Simulation summary

Within r2SCAN molecular dynamics, the O primary knock-on atom (PKA) in alumina (Al2O3) (corundum, PKA CN = 4 (Al), N = 190 atoms, T = 0 K, impulse ~3° off a bond (toward that ligand) and 3° off a PKA→ligand vector, polar angle 120° from c, impact parameter b = 0.1 Å for the Al atom 1.9 Å ahead) is found to have a peak kinetic energy of the most energetic secondary recoil for a primary recoil of 11.9 eV of 6.2 eV, a peak kinetic energy of the most energetic secondary recoil for a primary recoil of 20.6 eV of 12.3 eV, a peak kinetic energy of the most energetic secondary recoil for a primary recoil of 24.8 eV of 15.4 eV, a peak kinetic energy of the most energetic secondary recoil for a primary recoil of 29.7 eV of 19.1 eV, a peak kinetic energy of the most energetic secondary recoil for a primary recoil of 35.7 eV of 23.9 eV and a peak kinetic energy of the most energetic secondary recoil for a primary recoil of 39.1 eV of 26.3 eV.

The O primary knock-on atom (PKA) in magnesium oxide (MgO) in Fm-3m (struck atom bonded to 6 Mg, 184 atoms per cell, 0 K, momentum transfer along [-0.38 0.53 1], 33° off the direction to a bonded atom, Mg lying 1.8 Å downrange at a lateral offset of 1.1 Å) was studied in r2SCAN molecular dynamics, where its peak kinetic energy of the most energetic secondary recoil for a primary recoil of 35.7 eV equals 9.5 eV.